polar o-phase (Pca21) Hf0.5Zr0.5O2 (001) film with 6 layers of metal ions and vacuum on both sides, polar axis c, Hf and Zr in alternate planes, with 1 × (3 O replaced by 2 N) on each face per 26 Å² cell, faces named by its polarization as cut | r2SCAN+rVV10 (remark: not checked against measurements; the film left that phase as it relaxed, and what it became depends on the search) | E_vac at the face with positive polarisation charge referenced to E_vac at the face with negative polarisation charge: 1.45 eV
hydroxylated α-cristobalite SiO2(101) (single silanols, 4.9 OH/nm²), reaction In-O-H* + Sn(NMe2)4 → In-O-Sn(NMe2)3* + HNMe2 (next cycle's ligand exchange; following O-H* + InMe3 → O-InMe2* + CH4 and then O-InMe2* + H2O → O-InMe(OH)* + CH4 and then O-InMe(OH)* + H2O → O-In(OH)2* + CH4; the grafted In is bonded to one O and one OH of the surface), 1.63 nm² cell | HSE06-D3(BJ)//r2SCAN+rVV10 (remark: r2SCAN+rVV10 missed its lab check on barriers; a barrierless path may exist; a higher saddle may lie on the way; a lower path may exist; the starting surface has a lower form) | E_act (adsorbed reactants → TS): 0.55 eV | TS energy relative to isolated reactants: -1.49 eV | ΔE‡_rev (adsorbed products → TS): 0.63 eV | largest energy rise from any state to any later state along the reaction coordinate, including product desorption: 0.60 eV
amorphous In-Ga oxide (In:Ga = 1:2), O atom (of a hydroxyl; neighbours Ga at 1.98 Å (which has 5 O), In at 2.16 Å (6 O), In at 2.51 Å (7 O); H at 1.002 Å; 1.0 Å from the defect) at interstitial H (charge +1; as a hydroxyl; nearest metals Ga at 2.3 Å, Ga at 2.4 Å, In at 2.5 Å, Ga at 3.0 Å and In at 3.0 Å) | r2SCAN (remark: not checked against measurements; a learned potential made the glass; without the cell's charged background, about 0.2 eV higher per unit of positive charge; with the core hole its sign may differ) | initial-state oxygen 1s core-electron binding energy minus its mean value in the film without defects: 0.40 eV | O 1s binding energy shift in the initial-state approximation, relative to the same atom without the defect: 1.20 eV
a shorted capacitor of wurtzite Al0.67Sc0.33N (0001) on Pt(111) and under W-ended WN(0001), 8 cation planes thick, ordered alloy with zigzag chains of the rarer cation, fcc Pt and NiAs-type WN strained to fit the film, abrupt single-domain model | LDA on r2SCAN+rVV10 geometries (remark: not checked against measurements; such voltages were far off in lab checks, mostly with the wrong sign) | built-in voltage (ΦBn,top − ΦBn,bottom)/q at D = 0: -0.79 V